First-principles data

monoclinic ZrO2, La–Si complex (La_Zr–Si_Zr), charge 0, spin 1/2, about C1 symmetry, nucleus: Zr with 7 O at 2.03 to 2.24 Å, 2.22 Å from the atom with the most spin; HSE06 (remark: a lower, rearranged state exists); ⁹¹Zr quadrupole coupling constant CQ 29.8 MHz; asymmetry parameter of the electric-field-gradient (EFG) tensor 0.70; ∫(ρ↑ − ρ↓) dV over the atom's Voronoi cell -0.008 electrons; integrated s spin density inside the atomic PAW sphere -0.002 electrons; net p-electron spin within the atom's projector augmented-wave sphere -0.001 electrons; d-projected spin magnetization within the atom's PAW sphere -0.006 electrons